{"formula": "wurtzite Al0.67Sc0.33N with Ga on 16.7% of the cation sites", "case": "(0001) film at -3% biaxial strain, one quasi-random Al24Sc16Ga8N48 cell, uniform polarization reversal through the layered hexagonal structure", "xc": "HSE06 on r2SCAN+rVV10 geometries", "remark": "not checked against measurements", "switching barrier [meV per formula unit]": 491.8}
{"formula": "polar orthorhombic (Pca21) HfO2 with Sr on 6.25% of the cation sites and compensating vacancies on 3.12% of the O sites", "case": "stress-free, one quasi-random Hf30Sr2O62 cell, uniform polarization reversal through the tetragonal structure", "xc": "HSE06 on r2SCAN+rVV10 geometries", "remark": "not checked against measurements; the tetragonal structure is distorted", "switching barrier [meV per formula unit]": 62.7}
{"formula": "ZrO2 in the polar orthorhombic Pca2_1 structure with La replacing 3.12% and Al replacing 3.12% of the cations, charge-balanced by vacancies on 1.56% of the O sites", "case": "stress-free, one Zr30LaAlO63 SQS, homogeneous ferroelectric reversal along the tetragonal-mediated path", "xc": "DFT-r2SCAN", "remark": "not checked against measurements", "switching barrier [meV per formula unit]": 22.8, "energy of the reversed state relative to the start, with the dopants left in place [meV per formula unit]": 15.5, "spontaneous polarization (half the charge switched along c) [μC/cm²]": 45.1}
{"formula": "polar Pca2₁ phase of HfO2 with 12.5 cat.% Bi and compensating vacancies on 3.12% of O sites", "case": "stress-free, one SQS (Hf28Bi4O62), homogeneous switching, polar layers become spacers and spacers become polar", "xc": "r2SCAN+rVV10", "remark": "not checked against measurements", "switching barrier [meV per formula unit]": 43.9, "energy of the reversed state relative to the start, with the dopants left in place [meV per formula unit]": 26.7, "spontaneous polarization (half the charge switched along c) [μC/cm²]": 41.5}
{"formula": "wurtzite-type ZnO with magnesium substituted on 66.7% of the cation sites", "case": "(0001)-oriented film at -2% biaxial strain, single Mg32Zn16O48 special quasirandom structure, lowest unconstrained polarization-switching path found for 48 formula units", "xc": "HSE06 on r2SCAN+rVV10 geometries", "remark": "not checked against measurements", "switching barrier [meV per formula unit]": 60.2}
{"formula": "polar orthorhombic (Pca21) Hf0.5Zr0.5O2 with N on 3.12% of the anion sites and compensating vacancies on 1.56% of the O sites", "case": "stress-free, one quasi-random Hf16Zr16O61N2 cell, uniform polarization reversal through the tetragonal structure", "xc": "r2SCAN+rVV10", "remark": "not checked against measurements", "switching barrier [meV per formula unit]": 49.5, "energy of the reversed state relative to the start, with the dopants left in place [meV per formula unit]": 12.2, "spontaneous polarization (half the charge switched along c) [μC/cm²]": 49.4}
{"formula": "polar orthorhombic (Pca21) ZrO2 with Y on 6.25% of the cation sites and Nb on 6.25% of the cation sites", "case": "stress-free, one quasi-random Zr28Y2Nb2O64 cell, uniform polarization reversal with the polar and spacer layers swapping roles", "xc": "r2SCAN+rVV10", "remark": "not checked against measurements", "switching barrier [meV per formula unit]": 33.2, "energy of the reversed state relative to the start, with the dopants left in place [meV per formula unit]": -1.5, "spontaneous polarization (half the charge switched along c) [μC/cm²]": 53.3}
{"formula": "wurtzite-type Al0.75Sc0.25N with lanthanum substituted on 16.7% of the cation sites", "case": "zero stress, one Al28Sc12La8N48 SQS supercell, best unconstrained minimum-energy path found for switching 48 f.u.", "xc": "DFT-PBEsol", "remark": "not checked against measurements; the path passes a structure below both polar states", "switching barrier [meV per formula unit]": 25.7}
{"formula": "wurtzite GaN with Be on 4.17% of the cation sites and O on 4.17% of the anion sites", "case": "stress-free, one quasi-random Ga46Be2N46O2 cell, lowest unconstrained path found for polarization reversal in 48 formula units", "xc": "HSE06 on r2SCAN+rVV10 geometries", "remark": "not checked against measurements", "switching barrier [meV per formula unit]": 107.2}
{"formula": "wurtzite GaN with Y on 8.33% of the cation sites", "case": "(0001) film at +1% biaxial strain, one quasi-random Ga44Y4N48 cell, uniform polarization reversal through the layered hexagonal structure", "xc": "HSE06 on r2SCAN+rVV10 geometries", "remark": "not checked against measurements", "switching barrier [meV per formula unit]": 463.0}
{"formula": "Hf0.5Zr0.5O2 in the polar orthorhombic Pca2_1 structure with Gd replacing 6.25% and Ce replacing 3.12% of the cations, charge-balanced by vacancies on 1.56% of the O sites", "case": "stress-free, one SQS (Zr15Hf14Gd2CeO63), homogeneous switching, polar layers become spacers and spacers become polar", "xc": "DFT-r2SCAN", "remark": "not checked against measurements", "switching barrier [meV per formula unit]": 44.1, "energy of the reversed state relative to the start, with the dopants left in place [meV per formula unit]": 21.3, "spontaneous polarization (half the charge switched along c) [μC/cm²]": 43.9}
{"formula": "Hf0.5Zr0.5O2 in the polar orthorhombic Pca2_1 structure with Ga replacing 6.25% and Sc replacing 6.25% of the cations, charge-balanced by vacancies on 3.12% of the O sites", "case": "stress-free, one Hf14Zr14Ga2Sc2O62 SQS, homogeneous ferroelectric reversal along the tetragonal-mediated path", "xc": "HSE06 on r2SCAN+rVV10 geometries", "remark": "not checked against measurements; a more distorted form of the stress-free polar phase is lower; includes an atom's hop to another site", "switching barrier [meV per formula unit]": 38.5}
{"formula": "Pca2₁ ZrO2 with 9.38% Ti on the cation sites", "case": "stress-free, one SQS (Zr29Ti3O64), homogeneous switching, polar layers become spacers and spacers become polar", "xc": "DFT-r2SCAN", "remark": "not checked against measurements; another path to the same state is lower", "switching barrier [meV per formula unit]": 44.5}
{"formula": "wurtzite-structure GaN", "case": "film orientation (0001), biaxial strain 0%, switching path: uniform, via layered hexagonal", "xc": "DFT-PBEsol", "remark": "not checked against measurements", "switching barrier [meV per formula unit]": 559.0}
{"formula": "wurtzite-type AlN with erbium substituted on 41.7% of the cation sites", "case": "zero stress, one Al28Er20N48 SQS supercell, coherent switching path through the planar layered-hexagonal structure", "xc": "DFT (LDA)", "remark": "not checked against measurements", "switching barrier [meV per formula unit]": 122.0, "energy of the reversed state relative to the start, with the dopants left in place [meV per formula unit]": -8.1, "spontaneous polarization (half the charge switched along c) [μC/cm²]": 101.0}
{"formula": "wurtzite-type Ga0.75Sc0.25N with indium substituted on 16.7% of the cation sites", "case": "zero stress, one Ga28Sc12In8N48 SQS supercell, coherent switching path through the planar layered-hexagonal structure", "xc": "DFT-r2SCAN", "remark": "not checked against measurements", "switching barrier [meV per formula unit]": 253.8, "energy of the reversed state relative to the start, with the dopants left in place [meV per formula unit]": 1.5, "spontaneous polarization (half the charge switched along c) [μC/cm²]": 117.1}